formula	space group	system	method	result	experiment
Rh5Mg8	Fd-3m	-	r²SCAN	volume 16.6 Å³/atom	-
CeLaN2	R-3m	-	r²SCAN	energy of formation -1.62 eV/atom	-
(021)-oriented Al3Ca surface	Cmcm	-	r²SCAN	surface energy 0.74 J/m2	-
3R-NbS2	R3m	-	r2SCAN+rVV10	energy of formation -1.23 eV/atom	NbS2 (phase not stated): formation enthalpy = -356 kJ/mol (298.15 K)
Mg2CdZnO4	I-42m	-	HSE06	theoretical band gap 3.00 eV	-
RbReO4 (rubidium perrhenate)	Pbcn	(010) surface plane	r²SCAN	surface energy 0.12 J/m2	-
InBi4Y11S24	P-1	-	HSE06	theoretical band gap 2.61 eV	-
Pd8BrF15	R3	-	r2SCAN0	largest atomic moment 1.51 μB; magnetisation 0.00 T; lead of parallel spins over the best other order -35 meV per magnetic atom	-
Al4SbSiTe3	C2/m	-	r2SCAN+D4	volume 29.8 Å³/atom	-
MgLa3N	Pm-3m	-	r2SCAN+rVV10	bulk modulus 60 GPa	-
HfK2Si3O9	P63/m	-	PBEsol	bulk modulus 65 GPa	-
(01-18)-oriented Zr4C3N surface	R-3m	-	r²SCAN	surface energy 1.66 J/m2	-
TaKTe2	P63/mmc	-	r2SCAN+rVV10	volume 27.5 Å³/atom	-
(10-10)-oriented Rh2Y surface	P63/mmc	-	r²SCAN	work function 3.00 eV	-
Na3LuY2P6S18	P21	-	r2SCAN+rVV10	volume 21.3 Å³/atom	-
Hf2TaOs	Fm-3m	-	r²SCAN	energy of formation -0.18 eV/atom	-